| Formula | System | Method | Remark | ⁷¹Ga quadrupolar coupling constant C_Q [MHz] |
|---|---|---|---|---|
| low-density amorphous InGaZnO4 (4.75 g/cm³) | Ga atom (bonded to 4 O at 1.81 to 1.87 Å), pristine, quenched model 4 | HSE06 on r2SCAN geometries | such values missed their lab check; a learned potential made the glass | -19.6 |